Calculated properties

crystal; space group; system; method; result
Ta3W2; No. 139; Va_Ta⁰ defect (8-fold site), 25-atom cell; PBEsol; DOS near E_F (about ±0.4 eV) 0.959 states/eV per atom
Ru2Al3; No. 139; substitutional vanadium on the Ru site, 1 in 10; PBEsol; "DOS near E_F (about ±0.4 eV) 0.329 states/eV per atom; spin polarization near E_F 6.61 %; total spin magnetic moment of the cell 1.057 μ_B; largest single-site spin moment (m_max) 0.847 μ_B"
SrIr2O6; P-31m; -; HSE06; "DOS near E_F (about ±0.4 eV) 0.151 states/eV per atom; spin polarization near E_F -98.82 %; largest single-site spin moment (m_max) 1.102 μ_B"
FeCo3Al2; No. 123; -; rVV10; "DOS near E_F (about ±0.4 eV) 0.501 states/eV per atom; spin polarization near E_F -10.41 %; largest single-site spin moment (m_max) 2.766 μ_B"
Sr2Pd3P3; Immm; Ba substituting for Sr (next to 6 P and 8 Pd), 1 in 8; vdW-DF-cx; DOS near E_F (about ±0.4 eV) 0.375 states/eV per atom
K4W2OCl10; No. 69; Se_Cl defect (3-fold site), 1 in 20; r2SCAN+SOC; DOS near E_F (about ±0.4 eV) 0.448 states/eV per atom
Fe4Co3NiPt4; Imm2; -; r2SCAN; "DOS near E_F (about ±0.4 eV) 0.474 states/eV per atom; spin polarization near E_F -43.72 %; largest single-site spin moment (m_max) 3.183 μ_B; excess enthalpy over a mechanical mixture of P63/mmc FeCoPt and P63/mmc FeNiPt 1.523 meV atom⁻¹"
PdCuZn2; P4/mmm; neutral Cu-on-Zn antisite, 32-atom cell; HSE06; DOS near E_F (about ±0.4 eV) 0.274 states/eV per atom
FeCoNi3; No. 156; Ga_Ni defect (site 6 of 6), 5.56% Ga; r2SCAN; "DOS near E_F (about ±0.4 eV) 0.924 states/eV per atom; spin polarization near E_F -68.38 %; total spin magnetic moment of the cell 38.15 μ_B; largest single-site spin moment (m_max) 2.757 μ_B"
Nb2Cr3Si; No. 194; Ge_Si defect, 1 in 6; HISS; DOS near E_F (about ±0.4 eV) 0.278 states/eV per atom
CaNiGa6; No. 123; Al_Ga defect (9-fold site), 1 in 24; r2SCAN+SOC; DOS near E_F (about ±0.4 eV) 0.258 states/eV per atom
Ti2ZnN MAX phase; -; Au_Ti defect, 6.25% Au; HISS; DOS near E_F (about ±0.4 eV) 0.323 states/eV per atom
ZrCr3Mo3P4; No. 187; -; PBEsol; "DOS near E_F (about ±0.4 eV) 0.902 states/eV per atom; spin polarization near E_F 18.41 %; largest single-site spin moment (m_max) 0.457 μ_B; excess enthalpy over a mechanical mixture of P-6m2 ZrCr6P4 and P-6m2 ZrMo6P4 61.12 meV atom⁻¹"
MgYIn; P31m; -; SOGGA; DOS near E_F (about ±0.4 eV) 0.354 states/eV per atom
HfTaNb2S8; -; Te substituting for S (next to 2 Nb and 1 Ta) in a sheet, 1 in 24; r2SCAN; DOS near E_F (about ±0.4 eV) 0.365 states/eV per atom
HfTa3Nb2N6; P3m1; neutral Nb vacancy (site 1 of 2), 48-atom cell; BEEF-vdW; DOS near E_F (about ±0.4 eV) 0.280 states/eV per atom
Pt4GaSn; No. 123; Cd_Ga defect, 1 in 4; r2SCAN; DOS near E_F (about ±0.4 eV) 0.342 states/eV per atom
Ti4InC2P; No. 187; Ta_Ti defect (site 2 of 2), 1 in 16; r2SCAN; DOS near E_F (about ±0.4 eV) 0.421 states/eV per atom
Ti3Pt; Pm-3n; Cd substituting for Ti, 1 in 24; PBEsol; DOS near E_F (about ±0.4 eV) 1.143 states/eV per atom
Zr2Pt2GaAl; No. 187; Ge_Ga defect, 1 in 6; HSE12; DOS near E_F (about ±0.4 eV) 0.481 states/eV per atom
TiNi5As; No. 123; -; HSE06; DOS near E_F (about ±0.4 eV) 0.315 states/eV per atom
Ca3Ag4Al7; P-1; neutral Ag vacancy (6-fold site), 28-atom cell; rMS-RPBEl; DOS near E_F (about ±0.4 eV) 0.378 states/eV per atom
B2 RuSi; -; Au_Si defect, 1 in 16; HSE06; DOS near E_F (about ±0.4 eV) 0.175 states/eV per atom
TiIr4Zn2Ga; No. 123; Mo_Ti defect, 1 in 4; PBEsol; DOS near E_F (about ±0.4 eV) 0.274 states/eV per atom